Computed values

We ran rev-vdW-DF2 on the reaction of adsorbed MoF with adsorbed H to give adsorbed Mo and adsorbed HF on the Si-terminated (110) surface of Mo₅Si₃ (remark: this method missed its lab check; the saddle is only one stage's, and another may be higher; DFT didn't follow the whole path; the saddle is mainly another motion than the bond's breaking) and found that its activation energy Ea (reference: reactants adsorbed separately) is 2.34 eV.
When an unsupported (001) nanosheet comprising 6 cationic layers of orthorhombic Pca21-HfO₂ (polar axis ∥ c, NH₃ coverage of 2 per 26 Å² cell on each face, face signs from as-cut P) is calculated with r2SCAN+rVV10 (remark: not checked against measurements; the film left that phase as it relaxed, and what it became depends on the search; rough, as the bare film leaves this phase), the average adsorption energy E_ads per NH₃ molecule, referenced to the clean slab (negative if favourable) is -1.083 eV.
We ran ωB97X-D3(BJ) on gaseous InH2(NiPr2)⁺ (doublet, cation of: (diisopropylamido)dihydridoindium) and found that its energy of zero-point vibrations is 5.644 eV.
When the reaction [C6H5N]H* + AlMe3 → [C6H5N]AlMe2* + CH4 (AlMe3 = trimethylaluminium) at a full inhibitor layer of aniline (bound by aniline + OH* → C6H6N* + H2O; 4.5 per nm²) on a-Al₂O₃ with a surface OH coverage of 7.2 per nm² (1.11 nm² periodic slab, gas held at 10 Pa) is calculated with transition-state theory on ωB97M-V//r2SCAN+rVV10 (remark: not checked against measurements; one patch of a glass that a learned potential made; the slab has a lower form; with estimated vibrations), the lg(r_net / s⁻¹) per site, competing pathways excluded, T = 150 °C is -21.4, the lg(r_net / s⁻¹) per site, competing pathways excluded, T = 250 °C is -18.0 and the lg(r_net / s⁻¹) per site, competing pathways excluded, T = 350 °C is -15.6.
When Hf₀.₅Zr₀.₅O₂:Be (Pca2₁, 3.12% cation-site substitution, 1.56% of O sites vacant for charge balance) ((001) film, +2% biaxial strain, one Zr₁₆Hf₁₅BeO₆₃ SQS) is calculated with r2SCAN meta-GGA (remark: not checked against measurements), the lattice parameter a is 5.366 Å, the cell parameter b is 5.150 Å and the c-axis lattice parameter is 5.041 Å.
We ran RPBE//rev-vdW-DF2 on the HF(a) → F(a) + H(a) dissociation step on the W(110) facet and found that its forward activation barrier from the adsorbed reactant is 0.14 eV and its ETS − E(gas-phase reactant) is 0.10 eV.
When the reaction CH3CH2CH2C* → CH3CH2CHC* + H* on Si-terminated ZrSi2(021) (axes c < a < b) is calculated with optB88-vdW//rev-vdW-DF2 (remark: not checked against measurements), the ΔE of reaction with adsorbates at infinite separation is 0.05 eV.
When a Hf atom (in C12H16HfN; bonded to N and 10 C, and to O of the surface) of the adsorbed product of the step O-Hf(MeCp)2(OMe)* + NH3 → O-Hf(MeCp)2(NH2)* + MeOH (earlier: Hf(MeCp)2Me(OMe) binds at O-H and loses Me as CH4) on OH-terminated α-cristobalite SiO₂(101) bearing 4.9 single Si–OH groups per square nanometer (coverage 0.61 × 10¹⁴ cm⁻²) is calculated with r2SCAN on r2SCAN+rVV10 geometries (remark: the product may have lower forms), the net Bader charge of the hafnium atom in the ground state is 2.29 e, the Bader charge on Hf in the core-hole state, including the charge of the hole is 2.23 e and the adsorbate Bader electron gain in the core-hole state (overstates charge transfer) is 0.18.
When O2 adsorbed on hydroxylated anatase TiO2(001), with 4.7 terminal OH per nm² (coverage 0.78 per nm², intact) is calculated with ωB97M-V//r2SCAN+rVV10 (remark: not checked against measurements; the real surface's reconstruction is left out), the adsorption energy, defined as E(adsorbate/surface) − E(surface) − E(free adsorbate) is -0.16 eV.
When CH₂C(CH)O(ads) → CH₂C(C)O(ads) + H(ads) on the Pt(111) surface is calculated with r2SCAN+rVV10//rev-vdW-DF2 (remark: not checked against measurements), the ΔE of reaction with adsorbates at infinite separation is -0.17 eV.
We ran rev-vdW-DF2//r2SCAN+rVV10 on the reaction C5H4N* + H2O → pyridine + OH* at a full inhibitor layer of pyridine (bound by pyridine → C5H4N* + ½ H2; 4.7 per nm²) on bare copper(111) (1.48 nm² of surface per supercell) (remark: r2SCAN+rVV10 missed its lab check on layers' densities and losses) and found that its reaction energy with the products still adsorbed, referenced to the separated reactants is -0.39 eV, its E(separated products) − E(separated reactants) is 0.15 eV and its by-product desorption energy is 0.54 eV.
We ran RPBE//r2SCAN+rVV10 on the reaction Si-H* + Hf(NEt2)4 → Si-Hf(NEt2)3* + HNEt2 (ligand exchange on a hydrogen-ended surface) on H-terminated Si(100)-(2×1) with one H per dimer atom (slab model with a 1.18 nm² lateral cell) (remark: not checked against measurements; a lower path may exist) and found that its energetic span of the reaction path, desorption included (largest rise from any state to a later one) is 1.80 eV.
We ran LAK on r2SCAN geometries on an O atom (bonded to 2 In, 1 Ga and 1 Zn; 3.14 Å from the defect) at an O vacancy holding one H (charge +1; as H on metal; the missing O was bonded to 3 In; nearest metals In at 1.9 Å, In at 2.2 Å, In at 2.3 Å, Ga at 2.9 Å and Ga at 3.5 Å) in a-InGaZnO₄ obtained at a quenching rate of 3 K ps⁻¹ (remark: such values missed their lab check; a learned potential made the glass) and found that its C_Q (e²qQ/h) of ¹⁷O is 1.44 MHz.
We ran r2SCAN+rVV10 on Ti6 cluster on Ta(110) (energetically preferred flat adsorption geometry) and found that its minimum Ti–Ti distance within the cluster is 2.84 Å, its d_min(Ta_surf) is 2.58 Å, its cluster net charge from Bader analysis is 2.72 e, its cluster net spin magnetic moment from Hirshfeld analysis is 0.6 μ_B and its adhesion energy relative to the free cluster frozen in its supported geometry (positive = bound) is 20.82 eV.
We ran HSE06 hybrid DFT on the Si_Ga–V_As center in zinc-blende GaAs (total magnetic moment 1 μB for q = +1 and 0 μB for q = 0) (remark: one charge is never the lowest (negative U)) and found that its (0/+) thermodynamic transition level above the valence band edge is 0.28 eV and its (0/+) thermodynamic transition level below the conduction band edge is 1.06 eV.
We ran rev-vdW-DF2 on the reaction Al(acac)* → Al* + acac* on Mo(321) (acac: acetylacetonate) (remark: this method missed its lab check; the saddle has no imaginary mode on a rigid slab; DFT didn't follow the whole path) and found that its forward activation barrier from the adsorbed reactant is 0.88 eV.